Calculated properties

According to G0W0 from r2SCAN, the lithium magnesium hydride LiMgH3 (R3, #146) has a least direct gap by G0W0 from r2SCAN of 6.63 eV and an excess of the least direct gap over the band gap by G0W0 from r2SCAN of 0.96 eV.
At the r²SCAN level, KNaB2O4 (P1, #1) shows a density of 2.42 g/cm³, an energy above competing phases of 18 meV/atom and a cohesive energy of 5.64 eV/atom.
At the r2SCAN+rVV10, from the optical spectrum level, the yttrium ruthenium nitride Y8Ru4N3 (P4/mmm, #123) (wavelength: 633, thickness: 10) shows a plasma energy of the free electrons of 4.16 eV.
According to r²SCAN, the magnesium indium selenide MgIn2Se4 (R-3m, #166) has a calculated Kane energy of the transition across the least direct gap of 1.18 eV and a calculated height of the onset of absorption above the band gap of 0.80 eV.